DFT results

| crystal | space group | case | theory | remark | result |
|---|---|---|---|---|---|
| gallium(III) arsenide (GaAs) | F-43m | germanium replacing gallium at the arsenic core of the Lomer edge dislocation, Burgers vector 1/2⟨110⟩, line along ⟨110⟩, glide plane (001), core structure: 5/7 ring, one defect per 16.0 Å of line | DFT (r2SCAN) | the crystal between the cell's cores is strongly sheared | distance from Ge to its nearest atom (in the bulk, charge +1) 2.46 Å; Löwdin charge of Ge (in the bulk, charge +1) 0.25 e |
| SiC | F-43m | Ge on Si's site at the Si core of the Lomer edge dislocation, Burgers vector 1/2⟨110⟩, line along ⟨110⟩, glide plane (001), core structure: 5/7 ring, one defect per 12.3 Å of line | DFT (r2SCAN) | the crystal between the cell's cores is strongly sheared | distance from Ge to its nearest atom (at the core, charge 0) 2.01 Å; Löwdin charge of Ge (at the core, charge 0) 0.79 e; distance of its best site from the core's centre (charge 0) 2.4 Å; excess Voronoi volume of its best site in the clean core (charge 0) 12.6 % |